{"formula": "Al3Rh2Ru", "sg": "P4/mmm", "xc": "PET-OMAD-S (machine-learned potential)", "formation energy from the elements [eV per atom]": -0.97}
{"formula": "Ca2MnNi2", "sg": "C2/m", "xc": "LDA", "remark": "doubtful: it includes the strain energy of another functional's geometry", "formation energy from the elements [eV per atom]": 0.05}
{"formula": "ScYLi2Se2S2", "sg": "P2/m", "xc": "PET-OMat-S (machine-learned potential)", "formation energy from the elements [eV per atom]": -1.73}
{"formula": "Ga3IrY2", "sg": "Cm", "xc": "LDA", "remark": "doubtful: it includes the strain energy of another functional's geometry", "formation energy from the elements [eV per atom]": -0.81}
{"formula": "Sc3In3GaN7", "sg": "R3m", "xc": "MS-B86bl", "remark": "doubtful: it includes the strain energy of another functional's geometry", "formation energy from the elements [eV per atom]": -0.57}
{"formula": "BAl4N2As3", "sg": "I-4m2", "xc": "PET-OMAD-S (machine-learned potential)", "formation energy from the elements [eV per atom]": -0.47}
{"formula": "SnAuMg4", "sg": "I422", "xc": "AM05+SOC", "remark": "doubtful: it includes the strain energy of another functional's geometry", "formation energy from the elements [eV per atom]": -0.21}
{"formula": "InSc2Ag3Se6", "sg": "C2/m", "xc": "r2SCAN", "formation energy from the elements [eV per atom]": -0.95}
{"formula": "AlGaBaSe4", "sg": "P4/nbm", "xc": "r2SCAN", "formation energy from the elements [eV per atom]": -1.40}
{"formula": "Ag3ZrSc2", "sg": "P4/mmm", "xc": "PBEsol", "formation energy from the elements [eV per atom]": -0.20}
{"formula": "In3RuFe2", "sg": "P4/mmm", "xc": "AM05", "remark": "doubtful: it includes the strain energy of another functional's geometry", "formation energy from the elements [eV per atom]": 0.27}
{"formula": "Sc3AlAsS3", "sg": "Immm", "xc": "LDA", "formation energy from the elements [eV per atom]": -1.67}
{"formula": "Ta2TiW3", "sg": "Cmmm", "xc": "r²SCAN+D3(BJ)-ATM", "formation energy from the elements [eV per atom]": -0.03}
{"formula": "Sn2ZnLaSi", "sg": "I4mm", "xc": "HSE06", "remark": "doubtful: it includes the strain energy of another functional's geometry", "formation energy from the elements [eV per atom]": -0.24}
{"formula": "AlGaS2", "sg": "Cm", "xc": "r²SCAN+rVV10", "remark": "doubtful: it includes the strain energy of another functional's geometry", "formation energy from the elements [eV per atom]": -0.92}
{"formula": "Tl2CuAgSe4", "sg": "I-42m", "xc": "r2SCAN", "formation energy from the elements [eV per atom]": -0.28}
{"formula": "MoTiSi4", "sg": "P4/mmm", "xc": "SCAN+rVV10", "formation energy from the elements [eV per atom]": -0.42}
{"formula": "PtLaO4", "sg": "P-1", "xc": "HSE06", "remark": "doubtful: the run may have ended in a false, metastable or unconverged electronic or spin state", "formation energy from the elements [eV per atom]": -1.49}
{"formula": "Ag2BaGeS4", "sg": "I222", "xc": "PET-OMat-S (machine-learned potential)", "formation energy from the elements [eV per atom]": -0.79}
{"formula": "MnIrRhSn", "sg": "Pmmm", "xc": "MS-B86bl", "remark": "not the ground state", "formation energy from the elements [eV per atom]": -0.37}
{"formula": "CdAgCaSi2", "sg": "I-4m2", "xc": "rev-vdW-DF2", "formation energy from the elements [eV per atom]": -0.25}
{"formula": "NiPt2Co", "sg": "P2/m", "xc": "LDA", "formation energy from the elements [eV per atom]": 0.00}
{"formula": "NbScSrBaO6", "sg": "Cm", "xc": "PBEsol", "formation energy from the elements [eV per atom]": -3.22}
{"formula": "NaAuGeSe2", "sg": "P2/c", "xc": "revTPSS", "remark": "doubtful: it includes the strain energy of another functional's geometry", "formation energy from the elements [eV per atom]": -0.37}
{"formula": "CsRb5Au2Br4", "sg": "C2/m", "xc": "WC", "remark": "doubtful: it includes the strain energy of another functional's geometry", "formation energy from the elements [eV per atom]": -1.25}
{"formula": "Bi2Eu3", "sg": "P-3m1", "xc": "HSE06", "formation energy from the elements [eV per atom]": -1.03}
{"formula": "SrGe4O9", "sg": "C2", "xc": "PBEsol", "formation energy from the elements [eV per atom]": -1.97}
{"formula": "Li2NaKSe2", "sg": "P4mm", "xc": "SevenNet-l3i5 (machine-learned potential)", "formation energy from the elements [eV per atom]": -1.19}
{"formula": "MoNi5", "sg": "Cmmm", "xc": "r2SCAN", "formation energy from the elements [eV per atom]": 0.01}
{"formula": "PbSrLi2Sb2", "sg": "P-3m1", "xc": "SevenNet-l3i5 (machine-learned potential)", "formation energy from the elements [eV per atom]": -0.62}
{"formula": "CuRh2Hf", "sg": "P4/mmm", "xc": "MACE-MPA-0 (machine-learned potential)", "formation energy from the elements [eV per atom]": -0.73}
{"formula": "NbTa2C2Si", "sg": "I4mm", "xc": "HSE06", "formation energy from the elements [eV per atom]": -0.40}